Simulation summary

r2SCAN meta-GGA predicts that AlGaPSb [Pm, No. 6] has a lattice parameter along the a axis of 7.118 Å, a lattice constant b of 4.106 Å and a c lattice constant of 10.06 Å.
r²SCAN+rVV10 predicts that Re substituting for Nb in Ba3SrNb2O9 [P-3m1] (25% Re) (remark: doubtful: differences from other cells or methods may come from unequal k-meshes, smearings or other settings) has a highest spin moment of any atom of 0.967 μB.
r2SCAN meta-GGA predicts that NbTi5(010) [Amm2, No. 38] (thickness t = 4.9 Å) has a calculated energy gap of 0.00 eV.
HISS gives SnPd2BaSb(010) [P2_1/m, No. 11] (thickness t = 7.0 Å) a calculated energy gap of 0.00 eV.
HSEsol predicts that Mo6Ti [Fmmm, No. 69] has a DOS within ~0.2 eV of E_F of 0.560 states/eV per atom.
GGA-PBEsol predicts that CuRh2Mo [I4/mmm, No. 139] (remark: doubtful: it relaxed to a cell whose proportions differ from the given one's by over 8%) has a Debye characteristic temperature from elastic data of 441.3 K.
TM gives Nb2ZrCN2(10-10) [P-3m1, No. 164] (thickness t = 5.5 Å) a DOS within ~0.2 eV of E_F of 0.534 states/eV per atom.
rMS-RPBEl gives the (10-10) surface of Ca2Pd4InSn [P-3m1] (11.8 Å film) (remark: doubtful: it includes the strain energy of another functional's geometry) a surface energy γ of 1.09 J/m².
HSE06 hybrid DFT gives a Br atom occupying a S lattice site (Br_{S}) (site 6 of 8) in PtSn2HfS8 [P3m1, No. 156] (1 out of 24) (remark: doubtful) a calculated widest band gap in the vicinity of the Fermi level of 1.154 eV, a total spin moment m_s of the cell of 0.500 μB and a highest spin moment of any atom of 0.057 μB.
r2SCAN meta-GGA gives GaTi6C(11-20) [R-3, No. 148] (thickness t = 7.7 Å) a surface energy γ of 2.16 J/m².
r2SCAN meta-GGA gives an Al atom occupying a Ga lattice site (Al_{Ga}) in GaTi2C [R3m, No. 160] (14.3% Al-doped) a DOS within ~0.4 eV of E_F of 0.378 states/eV per atom.
r2SCAN meta-GGA gives a S atom occupying a Se lattice site (S_{Se}) in Sn3SeTe2 [P-3m1, No. 164] (1 out of 4) (remark: doubtful: the cells may differ in a second way, such as a distortion that only some of them made, so their differences needn't come from the stated change) a lattice parameter along the a axis of 4.461 Å, a c lattice constant of 10.75 Å, an average bond length at the dopant site (6 nearest neighbors) of 3.053 Å and a ΔV/V (per-atom volumes) of 2.108 %.
r2SCAN meta-GGA predicts that Sc5Se4 [I4/m, No. 87] has a DOS within ~0.4 eV of E_F of 0.806 states/eV per atom.
optPBE-vdW predicts that an As atom occupying a Ge lattice site (As_{Ge}) (site 9 of 11) in SnGe11 [P1, No. 1] (1 out of 33) (remark: doubtful: it includes the strain energy of another functional's geometry) has a substitution energy of 0.44 eV.
HISS+SOC gives Cu2BeI4 [I-42m, No. 121] a calculated energy gap of 3.91 eV.
r2SCAN meta-GGA predicts that Cd2MgSe3(10-10) [P-3m1, No. 164] (thickness t = 13.7 Å) has an electron affinity χ of 5.15 eV.
r²SCAN+D3(BJ)-ATM predicts that ThFr2I6 [P-3m1, No. 164] has an enthalpy of formation of -1.87 eV/atom.
HSE06 hybrid DFT gives the (100) surface of HgP2 [Pna21] (4.9 Å film) an ionisation energy of 5.15 eV.
r²SCAN+rVV10 predicts that an O atom occupying a N lattice site (O_{N}) (site 1 of 6) in AlInSc4N6 [P3m1, No. 156] (1 out of 24) has a substitution energy of -2.80 eV.
DFT-LDA gives Zr4S7Se [Cm] a reciprocal of the direction-averaged inverse hole effective mass of 0.335 m_0, a G_Hill of 30.51 GPa, a Young's modulus E in the Hill approximation of 74.28 GPa and a ν (Hill average) of 0.217.
r²SCAN+SOC gives Pb5Ba3 [Cmcm, No. 63] a calculated energy gap of 0.00 eV.
HISS predicts that Ti12Zr6O(11-20) [R-3m, No. 166] (thickness t = 9.0 Å) has a DOS within ~0.2 eV of E_F of 0.470 states/eV per atom.
r2SCAN meta-GGA gives a neutral Cs vacancy (V_{Cs}) in NiCs2Cl5 [I4mm, No. 107] (32-site supercell) a total spin moment m_s of the cell of 3 μB and a highest spin moment of any atom of 0.787 μB.
DFT-LDA predicts that Zn2Ag2CaBa(11-20) [P-3m1, No. 164] (thickness t = 9.3 Å) (remark: doubtful: it includes the strain energy of another functional's geometry) has a surface energy γ of 0.78 J/m².
N12 predicts that AlRbS2(110) [Ama2, No. 40] (thickness t = 13.1 Å) has an ionisation energy of 5.06 eV.
r2SCAN meta-GGA predicts that a Nb atom occupying a Cu lattice site (Nb_{Cu}) in CuBa2O3 [Immm, No. 71] (1 out of 5) has a substitution energy of -3.45 eV.
HSE06 hybrid DFT gives the (010) surface of Cd3Hg2STe4 [P1] (9.0 Å film) a mean NN distance of 2.679 Å, a film thickness (nucleus to nucleus) of 7.487 Å and a shortest interatomic contact of 2.480 Å.
HSE06 hybrid DFT predicts that a sheet of GeBi2S4 [R-3m] (2 layers) has an ionisation energy of 6.41 eV.
optB88-vdW predicts that a Sn atom occupying a Ga lattice site (Sn_{Ga}) in GaAl3Sb3As [R3m, No. 160] (1 out of 4) has a calculated energy of the lowest unoccupied state relative to the highest occupied state of 0.000 eV.
GGA-PBEsol predicts that a neutral O vacancy (V_{O}) (site 1 of 2) in WCoMg2O6 [R3, No. 146] (40-atom supercell, referenced to the pure elements) has a defect formation enthalpy ΔH_f of 4.99 eV.
BLYP predicts that Mo2CrCN2(11-20) [P-6m2, No. 187] (thickness t = 4.2 Å) has a DOS within ~0.2 eV of E_F of 0.694 states/eV per atom.
N12 gives a neutral P self-interstitial (P_{i}) in Al6PAsSb4 [P1, No. 1] (48-atom supercell, referenced to the pure elements) a defect formation enthalpy ΔH_f of 1.78 eV.